DFT results

When SiF3 adsorbed on Si-terminated tetragonal WSi2(112) precovered with 9.6 F per nm² (1.24 nm² cell) is calculated with rev-vdW-DF2 (remark: the surface itself rearranges; the layer rearranges into a higher form than its reference, and a lower one may exist; an adsorbed state may be short-lived; may include a further rebuilding of the surface), the shortest Si-Si bond length at the adsorbate/surface interface is 2.36 angstrom and the F–Si bond length in the adsorbate is 1.59 angstrom. We ran rev-vdW-DF2 on SiHI2_ad on the NiSi(111) facet terminated by both Ni and Si and already bearing CO at a surface density of 8.6 nm⁻² (1.16 nm² of surface per periodic cell) (remark: the layer rearranges into a higher form than its reference, and a lower one may exist) and found that its shortest Si-Si bond length at the adsorbate/surface interface is 2.37 angstrom, its length of the longest I-Si bond within the adsorbed species is 2.46 angstrom and its Si–H bond length in the adsorbate is 1.49 angstrom. When adsorbed SiI on the Si-terminated (111) surface of NiSi2 at a preadsorbed Si coverage of 15.6 atoms nm⁻² (1.15 nm² of surface per periodic cell) is calculated with rev-vdW-DF2 (remark: the surface itself rearranges), the shortest Si-Si bond length at the adsorbate/surface interface is 2.41 angstrom and the Si–I bond length in the adsorbate is 2.49 angstrom. When adsorbed SiI on the Si-terminated (110) surface of Mo3Si at a preadsorbed Si coverage of 17.7 atoms nm⁻² (1.35 nm² of surface per periodic cell) is calculated with rev-vdW-DF2 (remark: the surface itself rearranges; the search may have missed a lower arrangement of the layer), the shortest Si-Si bond length at the adsorbate/surface interface is 2.40 angstrom and the Si–I bond length in the adsorbate is 2.49 angstrom. When SiH3SiH2/IrSi(011) (b < a < c setting, Si-terminated) with 7.6 Si/nm² preadsorbed (1.57 nm² of surface per periodic cell) is calculated with rev-vdW-DF2, the shortest Si-Si bond length at the adsorbate/surface interface is 2.35 angstrom, the length of the longest Si-H bond within the adsorbed species is 1.50 angstrom and the intra-adsorbate Si–Si bond length is 2.36 angstrom. We ran rev-vdW-DF2 on SiH3SiHSiH3* on CsCl-structured RuSi(110), Ru/Si-terminated, precovered with 7.2 Cl nm⁻² (0.97 nm² of surface per periodic cell) (remark: the surface itself rearranges; the layer rearranges into a higher form than its reference, and a lower one may exist; an adsorbate has partly split; an adsorbed state may be short-lived) and found that its shortest Si-Si bond length at the adsorbate/surface interface is 2.38 angstrom, its shortest Si-Ru distance (adsorbate Si, surface Ru) is 2.40 angstrom, its shortest H-Ru distance (adsorbate H, surface Ru) is 1.68 angstrom, its length of the longest Si-H bond within the adsorbed species is 1.80 angstrom and its maximum Si–Si bond distance in the adsorbate is 2.74 angstrom. We ran rev-vdW-DF2 on SiFI2 adsorbed on Si-terminated ZrSi2(021) (axes c < a < b) and found that its shortest Si-Si bond length at the adsorbate/surface interface is 2.30 angstrom, its shortest I-Zr distance (adsorbate I, surface Zr) is 3.39 angstrom, its F–Si bond length in the adsorbate is 1.61 angstrom and its length of the longest Si-I bond within the adsorbed species is 2.54 angstrom.